Calculated properties

amorphous In-Ga oxide (In:Ga = 1:1), Ga atom (bonded to 4 O; 4.00 Å from the defect) at an O vacancy holding two H (charge 0; as two H on metals; the missing O was bonded to 2 In and 1 Ga; nearest metals Ga at 1.9 Å, In at 2.1 Å, In at 2.2 Å, Ga at 3.6 Å and In at 3.7 Å)
functional: r²SCAN
remark: not checked against measurements; a learned potential made the glass; with the core hole its sign may differ
initial-state Ga 1s binding energy relative to the average for gallium in the defect-free film: -0.08 eV
ΔE$_B$(Ga 1s, initial state) with respect to the same site in the defect-free cell: 0.14 eV

amorphous In-Ga-Zn oxide (In:Ga:Zn = 1:3:2), Ga atom (bonded to 4 O; to 5 O without the defect; 2.03 Å from the defect) at an O vacancy (charge +2; the missing O was bonded to 1 In, 1 Ga and 1 Zn; nearest metals Zn at 1.7 Å, Ga at 2.0 Å, In at 2.3 Å, Ga at 2.6 Å and Ga at 2.8 Å)
functional: r²SCAN
remark: not checked against measurements; a learned potential made the glass; without the cell's charged background, about 0.2 eV higher per unit of positive charge; with the core hole its sign may differ
initial-state Ga 1s binding energy relative to the average for gallium in the defect-free film: 0.57 eV
ΔE$_B$(Ga 1s, initial state) with respect to the same site in the defect-free cell: 0.65 eV

a-InGaO (In:Ga = 1:2), Ga atom (bonded to 5 O; 3.31 Å from the defect) at an O vacancy holding one H (charge +1; as H on metal; the missing O was bonded to 1 In and 3 Ga; nearest metals Ga at 2.1 Å, Ga at 2.1 Å, In at 2.2 Å, Ga at 2.4 Å and Ga at 3.2 Å)
functional: r²SCAN
remark: not checked against measurements; a learned potential made the glass; without the cell's charged background, about 0.2 eV higher per unit of positive charge; with the core hole its sign may differ
initial-state Ga 1s binding energy relative to the average for gallium in the defect-free film: -0.04 eV
ΔE$_B$(Ga 1s, initial state) with respect to the same site in the defect-free cell: 0.07 eV

a-In–Ga–Zn–O with cation ratio In:Ga:Zn = 3:1:2, Ga atom (bonded to 4 O; 3.76 Å from the defect) at an O vacancy holding one H (charge +1; as H on metal; the missing O was bonded to 4 In; nearest metals In at 2.0 Å, In at 2.3 Å, In at 2.4 Å, In at 2.4 Å and In at 3.4 Å)
functional: r²SCAN
remark: not checked against measurements; a learned potential made the glass; the structure isn't a minimum in HSE06; includes a lasting rearrangement of the glass; without the cell's charged background, about 0.2 eV higher per unit of positive charge; with the core hole its sign may differ
initial-state Ga 1s binding energy relative to the average for gallium in the defect-free film: -0.02 eV
ΔE$_B$(Ga 1s, initial state) with respect to the same site in the defect-free cell: -0.27 eV

a-In–Ga–Zn–O with cation ratio In:Ga:Zn = 3:1:1, Ga atom (bonded to 5 O; 3.41 Å from the defect) at interstitial H (charge -1; as H on metal; nearest metals Zn at 1.7 Å, In at 1.9 Å, In at 3.0 Å, In at 3.3 Å and Ga at 3.4 Å)
functional: r²SCAN
remark: not checked against measurements; a learned potential made the glass; usually not the lowest form at this charge; without the cell's charged background, about 0.2 eV higher per unit of positive charge; with the core hole its sign may differ
initial-state Ga 1s binding energy relative to the average for gallium in the defect-free film: -0.04 eV
ΔE$_B$(Ga 1s, initial state) with respect to the same site in the defect-free cell: 0.01 eV

InGaZnO$_4$ in a low-density amorphous state at 4.75 g/cm³, Ga atom (bonded to 4 O; 3.98 Å from the defect) at interstitial H (charge -1; as H on metal; nearest metals Zn at 1.7 Å, In at 2.2 Å, In at 2.2 Å, Ga at 2.9 Å and In at 3.3 Å)
functional: r²SCAN
remark: not checked against measurements; a learned potential made the glass; usually not the lowest form at this charge; includes a lasting rearrangement of the glass; without the cell's charged background, about 0.2 eV higher per unit of positive charge; with the core hole its sign may differ
initial-state Ga 1s binding energy relative to the average for gallium in the defect-free film: 0.39 eV
ΔE$_B$(Ga 1s, initial state) with respect to the same site in the defect-free cell: 0.00 eV

a-In–Ga–Zn–O with cation ratio In:Ga:Zn = 4:2:3, Ga atom (bonded to 4 O; 3.99 Å from the defect) at an O vacancy holding one H (charge +1; as H on metal; the missing O was bonded to 3 In; nearest metals In at 2.0 Å, In at 2.2 Å, In at 2.2 Å, Ga at 3.0 Å and Zn at 3.1 Å)
functional: r²SCAN
remark: not checked against measurements; a learned potential made the glass; without the cell's charged background, about 0.2 eV higher per unit of positive charge; with the core hole its sign may differ
initial-state Ga 1s binding energy relative to the average for gallium in the defect-free film: 0.34 eV
ΔE$_B$(Ga 1s, initial state) with respect to the same site in the defect-free cell: 0.24 eV

Ga$_2$O$_3$ with an amorphous structure, Ga atom (bonded to 5 O; 3.94 Å from the defect) at interstitial H (charge -1; as a hydroxyl; nearest metals Ga at 2.5 Å, Ga at 2.6 Å, Ga at 2.6 Å, Ga at 2.7 Å and Ga at 3.0 Å)
functional: r²SCAN
remark: not checked against measurements; a learned potential made the glass; metals trap two of the electrons, and in HSE06 such forms are almost never as stable as charge +1; without the cell's charged background, about 0.2 eV higher per unit of positive charge; with the core hole its sign may differ
initial-state Ga 1s binding energy relative to the average for gallium in the defect-free film: -0.10 eV
ΔE$_B$(Ga 1s, initial state) with respect to the same site in the defect-free cell: -0.07 eV